Computed values

Crystal & Symmetry & Case & Method & Remark & Result \\
\hline
diffusion of the pair of substitutional As and a vacancy on Si sites along the (101) twin boundary in C54 TiSi2 & - & with a the shortest axis and c the longest & RPBE & not checked against measurements & defect formation energy at the boundary minus that of the same defect in bulk TiSi₂ -1.12 eV \\
isolated Cu adatom on Al(111) with 25% Si in the top layer & - & - & transition-state theory on PBEsol with r2SCAN+rVV10's prefactor & not checked against measurements; the adatom is metastable, as it's lower once it enters or rearranges the surface; it's partly embedded in the top layer; the added element's arrangement is assumed; the prefactor is assumed, and may be tenfold off & k_ex per path, adatom ↔ surface atom (T = 25 °C) 4.9e+10 s⁻¹; k_ex per path, adatom ↔ surface atom (T = 100 °C) 1.2e+11 s⁻¹ \\
a free-standing (101) film of 8 cation layers cut from non-polar orthorhombic (Pbcn) Hf0.5Zr0.5O2 & - & indexed on a 4.9 × 5.7 × 5.2 Å cell, Hf and Zr in alternate planes, with 2 H2O taken up on each face per 41 Å² cell & r2SCAN+rVV10 & not checked against measurements; it may have no barrier to the lower form; sensitive to the arrangement of H; only metastable & avg. O bond length (O CN = 3, lower-E_vac side) 2.15 Å; mean Bader partial charge of O with cation coordination number 3 at the lower-vacuum-level termination -1.33 e; average bond length of OH bonded to 1 cation on the surface with the lower vacuum level 1.98 Å; mean QTAIM charge of OH bonded to 1 cation at the surface with the lower vacuum energy level -0.67 e; mean length of the bonds from μ_2-OH to cations on the lower-vacuum-level face 2.19 Å; average partial charge (Bader) on OH attached to 2 cations on the face where the vacuum level is lower -0.70 e \\
clean Si(001)-2×1 & - & band of the umbrella of CH3 bonded to Ge (one mode per cell) at the reacting site after the step GeH3CH3(g) → GeH2CH3* + H* (at the two atoms of one dimer (bare Si and bare Si)), 2.4 nm² cell & PBEsol & the product may have lower forms & wave number (harmonic) 1195 cm⁻¹ \\
corundum (Al₂O₃) & - & chromium substituting for aluminum (Cr_Al), q = -2, S = 5/2, approximately C3 symmetry & DD-PBE0 on HSE06 geometries & - & total net spin on aluminum atoms 0.08 electrons; total net spin on chromium atoms 4.39 electrons; total net spin on oxygen atoms 0.53 electrons \\
Si–O bond cleavage in Si(OH)₂F-OH by H2O in the aqueous phase & - & 3 additional explicit water molecules, pure water, associative pathway, not the lowest one found & ωB97M-V/C-PCM//B3LYP-D4 & this method missed its lab check; a structure keeps a stray imaginary mode & Gibbs energy of activation at 25 °C taken as the largest increase from the reactants or any preceding minimum 70.5 kJ mol⁻¹ \\
antiferrodistortive SrTiO₃ & - & rhodium substituting for titanium (Rh_Ti), charge 0, spin 1/2, about C1 symmetry, nucleus: Sr with 12 O at 2.64 to 2.88 Å, 3.36 Å from the atom with the most spin & DD-PBE0 on HSE06 geometries & some of the distortion may be the host's own; the isotropic part lacks core polarization & strontium-87 Fermi-contact hyperfine coupling -0.61 MHz; axial part (A∥ − A_iso)/2 of the ⁸⁷Sr hyperfine interaction -0.21 MHz \\
SiHI₃ adsorbed on the Co/Si-terminated CoSi₂(110) surface & - & - & optB88-vdW//rev-vdW-DF2 & the same calculation in rev-vdW-DF2 missed its lab check on binding energies; some starts fell apart, so it may be short-lived & harmonic Gibbs free energy of adsorption at 10 Pa and 200 °C 0.21 eV; harmonic Gibbs free energy of adsorption at 10 Pa and 300 °C 0.48 eV; harmonic Gibbs free energy of adsorption at 10 Pa and 400 °C 0.75 eV \\
amorphous InGaZnO₄ with a low mass density of 5.24 g cm⁻³ & - & In atom (neighbours O at 2.11, 2.11, 2.12, 2.24 and 2.39 Å; nearest metal Ga at 2.87 Å; 4.89 Å from the defect) at an O vacancy holding one H (charge 0; as H on metal; the missing O was bonded to 1 In, 1 Ga and 1 Zn; nearest metals In at 1.5 Å, Ga at 1.8 Å, Zn at 2.2 Å, Zn at 3.4 Å and Zn at 3.5 Å) & r2SCAN & not checked against measurements; a learned potential made the glass; this method's Ga and In couplings were 30 to 70% too small in two measured radicals; the isotropic part lacks core polarization; this form is never the stable one in HSE06 & isotropic hyperfine interaction with the indium-115 nucleus 214 MHz; ¹¹⁵In A-tensor principal value (smallest by absolute value) 211 MHz; ¹¹⁵In hyperfine coupling tensor principal component (intermediate in magnitude) 211 MHz; ¹¹⁵In A-tensor principal value (largest by absolute value) 220 MHz \\
ordered Mg₀.₅Zn₀.₅O & Pmc2₁, #26 & boron substituting for magnesium (B_Mg), ordered alloy, chemical potentials referenced to the elemental phases & HSE06 & not checked against measurements & formation energy (E_F = E_g/2) 0.43 eV; lowest-formation-energy charge state at midgap 1 e; formation energy in the +1 charge state with the Fermi level at the valence band maximum -1.50 eV \\
m-ZrO₂ & - & gallium substituting for zirconium next to nitrogen substituting for oxygen (Ga_Zr–N_O), charge +3, spin 1/2, on the O site with 3 Zr at a mean 2.09 Å, about C1 symmetry, nucleus: Zr with 6 O at 2.00 to 2.29 Å and 1 N at 2.79 Å, 2.79 Å from the atom with the most spin & PBEsol on HSE06 geometries & the isotropic part is numerically unsure by about 3 MHz; the isotropic part lacks core polarization & isotropic component of the ⁹¹Zr hyperfine tensor 4.74 MHz \\
gaseous Si(OMe)2(OEt) & - & name: ethoxodimethoxosilicon & binary-encounter-Bethe (BEB) theory on Hartree-Fock orbitals with an ωB97M-V threshold & this method missed its lab check & maximum total ionisation cross section by electron impact 17.7 Å² \\
Pb-doped β-Ga₂O₃ (C2/m, 4.17% of Ga sites substituted, 1.6×10²¹ cm⁻³) & - & neutral dopants periodically arranged on C_s sites with 6-fold oxygen coordination, undoped lattice constants from r2SCAN, SOC omitted & HSE06 on r2SCAN geometries & not checked against measurements; another form is close in energy, and other methods may prefer it & theoretical mean energy of the minority-spin Pb s level in the gap (above the valence band edge) 4.04 eV; theoretical bottom of the minority-spin Pb s level in the gap (above the valence band edge) 3.93 eV; theoretical top of the minority-spin Pb s level in the gap (above the valence band edge) 4.17 eV; filling of the minority-spin Pb s level in the gap 0.0 %; share on Pb of the minority-spin Pb s level in the gap 39 % \\
initially clean Ru(0001) with 1.3 Br atoms added per nm² & - & recoil ejection of Br from the surface, PKA: outermost Br with 3 Br–Ru bonds to the surface, E_PKA = 3.94 eV, direction: outward normal, cell: 0.76 nm², temperature: 0 K, one trajectory & r2SCAN molecular dynamics & - & Br restoring force (t = 17.17 fs) 1.84 eV/Å; Br restoring force (t = 37.62 fs) 1.80 eV/Å; Br restoring force (t = 62.57 fs) 1.36 eV/Å; Br restoring force (t = 88.28 fs) 0.88 eV/Å; Br restoring force (t = 124.07 fs) 0.42 eV/Å \\
amorphous mixed oxide of indium, gallium and zinc in the atomic proportions 2:3:1 & - & In atom (bonded to 5 O; 2.88 Å from the defect) at interstitial H (charge +1; as a hydroxyl; nearest metals Ga at 2.6 Å, Zn at 2.6 Å, In at 2.7 Å, In at 2.7 Å and In at 2.7 Å) & r2SCAN & such values missed their lab check, which had only other elements; a learned potential made the glass; the structure isn't a minimum in HSE06; includes a lasting rearrangement of the glass & QCC C_Q for In-115 186 MHz; electric field gradient asymmetry parameter 0.69 \\
the gas-phase dissociation Hf(CF3)(NMe2)3 → Hf(NMe2)3 + CF3 & - & - & ωB97M-V//ωB97X-D3(BJ) & not checked against measurements & energy required to break the bond at T = 0 K 3.90 eV \\
4H-SiC & P6₃mc, #186 & gallium substituting for silicon next to hydrogen in an interstitial position (Ga_Si–Hᵢ), 4H polytype, charge -1, spin 1/2, on the quasi-cubic site of Si, about Cs symmetry, nucleus: Si with 4 C at 1.88 to 1.89 Å, 3.97 Å from the atom with the most spin & DD-PBE0 on HSE06 geometries & this charge is never the stable one; the isotropic part lacks core polarization & isotropic hyperfine interaction with the ²⁹Si nucleus -29.5 MHz; axial component b of the ²⁹Si hyperfine tensor (A∥ = a + 2b) -3.20 MHz \\
zinc-blende SiGe & F-43m & interstitial F next to interstitial O, an ordered alloy, charge 0, spin 1/2, about Cs symmetry, nucleus: Ge with 3 Si at 2.38 to 2.40 Å and 1 O at 2.61 Å, with the most spin & PBEsol on HSE06 geometries & this charge is never the stable one; sensitive to the k-mesh; the isotropic part lacks core polarization & ⁷³Ge isotropic HF parameter a -38.6 MHz; ⁷³Ge axial hyperfine parameter b (defined by A∥ = a + 2b) -11.7 MHz \\
an N dangling bond (backed by two Si) near the interface of Si3N4 on the polar faces of Al0.25Ga0.75N & - & 4.6 Å into the amorphous Si3N4 from interface 2, the N face, (000-1), of Al0.25Ga0.75N against Si3N4 & r2SCAN & one site in one model; shallow levels aren't counted & energetically favoured charge state with E_F at the top of the Al₀.₂₅Ga₀.₇₅N valence band 0.00 e; stable charge state for the Fermi level at the Al₀.₂₅Ga₀.₇₅N conduction band minimum -1 e \\
m-HfO₂(001), bare and reconstructed, then with O replaced by 2 Cl at 2.8 per nm² & - & recoil ejection of HfCl from the surface, Hf at z_top − 3.39 Å (z_top = highest atom), HfCl kicked as one unit along the outward normal with its shared ligands, bonded to the surface via 4 Hf-O, 1 Hf-Cl and 1 Cl-Hf, A = 1.06 nm², T = 0 K, 17.78 eV recoil, single trajectory & r2SCAN molecular dynamics & may be off, as the trajectory didn't conserve energy well & potential energy change at 141.91 fs 10.88 eV; potential energy change at 174.72 fs 11.55 eV; potential energy change at 204.72 fs 11.48 eV; potential energy change at 237.72 fs 11.51 eV; potential energy change at 267.72 fs 11.45 eV; potential energy change at 305.36 fs 11.04 eV \\
gaseous MoF5(NCO) & - & name: pentafluoro(isocyanato)molybdenum & binary-encounter-Bethe (BEB) theory on G0W0 levels//ωB97X-D3(BJ) & not checked against measurements & total ionisation cross section σ_ion for 200 eV electrons 12.9 Å²; total ionisation cross section σ_ion for 500 eV electrons 8.48 Å²; total ionisation cross section σ_ion for 1000 eV electrons 5.38 Å² \\
zinc-blende GaAs & - & sulfur substituting for arsenic next to a gallium-site vacancy (S_As–V_Ga), charge -2, atom: As with 3 Ga at 2.42 to 2.43 Å, 2.2 Å from the defect & PBEsol ΔSCF on r2SCAN geometries & such values missed their lab check; one k-point can split like atoms by about 0.3 eV & As 3d core-electron binding energy shift (ΔCEBE) relative to the pristine lattice -1.03 eV \\
fully dehydroxylated α-quartz SiO₂(0001) surface terminated by siloxane bridges & - & reaction GaMe3 → GaMe2* + Me* (dissociative adsorption), simulation box cross-sectional area: 1.44 nm2 & HSE06-D3(BJ)//r2SCAN+rVV10 & one edge is a state of the slab's back & theoretical gap between the highest occupied and lowest unoccupied levels of the unreacted thin slab (surface states included) 7.71 eV; vacuum-aligned highest occupied eigenvalue of the initial slab -9.71 eV; lowest unoccupied orbital energy of the unreacted slab on the vacuum scale -2.00 eV; theoretical thin-slab E_g at the TS including surface states 6.48 eV \\
α-In₂Se₃-type AlGaSe₃ monolayer ordered Se-Al-Se-Ga-Se upward & - & geometry optimized from a polar guess, CN 4 metal at the bottom and CN 6 metal at the top & r2SCAN+rVV10 & not checked against measurements; another form is lower than the polar one & valence-band maximum (VBM) aligned to the vacuum above the slab (at a fraction 0.28 of the Γ→M line) -6.387 eV; E_CBM(M) − E_vac (top side) -4.961 eV \\
2H-WSe₂ & - & molybdenum in an interstitial position (Moᵢ) & HSE06 & a lower state may be missing; this method missed its lab check on levels & ZPL (e⁻ capture at q = +2) 1.04 eV; reorganization energy for electron capture by the q = +2 defect 0.07 eV; peak emission energy E_em for electron capture at charge +2 (if radiative) 0.97 eV; emission FWHM at 300 K for electron capture in charge state +2 0.14 eV \\
amorphous mixed oxide of indium, gallium and zinc in the atomic proportions 2:1:2 & - & Ga atom (bonded to 4 O at 1.80 to 1.90 Å), quenched structure 5, no defects & LAK on r2SCAN geometries & such values missed their lab check; a learned potential made the glass & ⁷¹Ga C_Q -18.5 MHz \\
rutile SnO₂ & - & nitrogen substituting for oxygen next to nitrogen substituting for oxygen (N_O–N_O), charge -1, spin 1/2, about Cs symmetry, nucleus: Sn with 1 N at 2.01 Å and 5 O at 2.09 to 2.10 Å, 3.57 Å from the atom with the most spin & DD-PBE0 on HSE06 geometries & the isotropic part lacks core polarization & isotropic component of the tin-119 hyperfine tensor 21.7 MHz; anisotropic ¹¹⁹Sn hyperfine coupling constant b (A∥ = a + 2b) 0.63 MHz \\
Ti₂CN & I4₁/amd, #141 & vacancy-mediated vanadium diffusion, alloy with ordered site occupancy, diffusing atom at a Ti lattice site, forming a pair with a missing Ti atom & RPBE on r2SCAN geometries & the same calculation in r2SCAN missed its lab check & diffusion activation energy at constant vacancy concentration 3.80 eV \\
gas-phase dissociative ionization e⁻ + SbMe2(NEt2) → SbMe2 + NEt2⁺ (rearranged) + 2 e⁻ & - & - & CCSD(T)//ωB97X-D3(BJ) & not checked against measurements & minimum energy thermochemically required for the reaction at 0 K 7.38 eV \\
SiO2 on the polar faces of Al0.25Ga0.75N & - & N dangling bond (backed by two Ga and one Al) with O in place of the N (charge 0; 1.1 Å into the Al0.25Ga0.75N from the interface at the N face (000-1) of Al0.25Ga0.75N; nearest its centre are O at 0.0 Å, Al at 1.8 Å and Ga at 1.9 Å) in a stack & PBEsol on HSE06 geometries & atoms' shifts narrowly missed their lab check; one small model of the interface & defect-induced initial-state Al 2p core-level shift for one atom 1.8 Å from the defect center 0.16 eV; initial-state contribution to the defect-induced Ga 2p binding-energy shift ΔE_B, averaged over 2 atoms at a distance of 1.9 Å from the defect center 0.14 eV; defect-induced initial-state Ga 2p core-level shift for one atom 2.9 Å from the defect center -0.01 eV; initial-state contribution to the defect-induced N 1s binding-energy shift ΔE_B, averaged over 2 atoms at a distance of 2.9 Å from the defect center -0.03 eV; defect-induced initial-state N 1s core-level shift for one atom 3.0 Å from the defect center 0.00 eV; initial-state contribution to the defect-induced N 1s binding-energy shift ΔE_B, averaged over 2 atoms at a distance of 3.1 Å from the defect center 0.04 eV \\
clean GaN(10-10) slab & - & band of the antisymmetric Ga-N stretch of N bonded to three Ga and Hf (the 2nd highest in wavenumber of 3 such; 2 modes per cell) at the reacting site after the step Hf(NMe2)4 → Hf(NMe2)3* + NMe2*, computational cell 1.0 nm² in area & PBEsol & the product may have lower forms & average bond length for the stretching mode 1.984 Å \\
gas-phase dissociative electron attachment e⁻ + Hf(NHMe)(NMe2)3 → Hf(NMe2)3⁻ + NHMe & - & - & r2SCAN-D4//ωB97X-D3(BJ) & not checked against measurements & minimum energy thermochemically required for the reaction at 0 K 3.97 eV \\